First-principles data

DFT (LDA) gives wurtzite AlN with La on 8.33% of the cation sites ((0001) film at -1% biaxial strain, one quasi-random Al44La4N48 cell) (remark: not checked against measurements) a static dielectric constant in the c-plane, strain-clamped of 9.73 and an εzz (static, z ∥ c) at constant strain of 11.66.
PBEsol + Kubo-Greenwood predicts that a-Mo65Al35 (rapidly cooled from the melt, vibrations excluded) (remark: the same calculation in r2SCAN missed its lab check on glasses; a learned potential made the glass) has a ρ_res of 153 micro-ohm cm.
r2SCAN molecular dynamics predicts that the recoil ejection of OH from the surface of hydroxylated monoclinic HfO2(001), with 7.6 bridging OH per nm² (7.952 eV center-of-mass recoil of OH along the outward normal, with its O atom 0.51 Å below the highest atom and 2 O-Hf bonds to the substrate, cell area 1.06 nm², T = 0 K, one trajectory) has a spin magnetic moment within the atom-centered spheres of the OH at 56.94 fs into the trajectory of 0.36 μB.
DFT (LDA) gives a parallel bilayer of H-WTe2 on H-MoTe2 sliding from AbA BcB to AbA CaC stacking (sites lettered from the bottom, anions in capitals, strained to a common lattice) (remark: not checked against measurements) a max. interlayer shear stress (initial stacking AbA CaC) of 661 MPa.
RPBE//rev-vdW-DF2 gives the reaction Mo((CH3)3CN)(N(CH3)2)2* → Mo((CH3)3CN)(N(CH3)2)* + N(CH3)2* on Si-terminated Mo3Si(110) an activation energy from the adsorbed reactant of 0.59 eV.
PBE0-D3(BJ) on r2SCAN+rVV10 geometries gives the reaction Si-O + H2 → Si-H + H-O of one molecule with one Si-O bond in Si30C10O55H30 model of organosilicate glass (SiCOH) with a methyl-to-silicon ratio of 1:3 (single 1.62 Å bond picked for low TS energy, attacked Si 4-fold coordinated by O, leaving O 2-fold coordinated by Si, bond angle at that O 122°) (remark: barely checked against measurements; the glass is a bond-switching model; probably about 0.2 eV too low, to judge by coupled cluster on molecules) a reaction barrier measured from the free molecule and the empty glass of 2.05 eV and an activation energy relative to the molecule's lowest-energy state next to the bond of 2.17 eV.
HSE06 (partly with r2SCAN force constants) + T-matrix and Boltzmann transport predicts that Ga substituting for Al (Ga_Al) in B3 aluminum monophosphide (neutral, defect concentration 1 × 10²⁰ cm⁻³) (remark: the same calculation in r2SCAN missed its lab check) has a lattice thermal conductivity κL at 300 K for a boundary mean free path of 20 nm of 11.9 W/(m·K), a lattice thermal conductivity κL at 300 K for a boundary mean free path of 100 nm of 25.1 W/(m·K) and a lattice thermal conductivity κL at 300 K for a boundary mean free path of 1000 nm of 43.3 W/(m·K).
B2GP-PLYP-D3(BJ)//ωB97X-D3(BJ) gives ion-pair production in the gas phase (e + HfCl3I → HfCl3⁺ + I⁻ + e) (remark: not checked against measurements) a 0 K thermochemical limit for the reaction of 8.68 eV.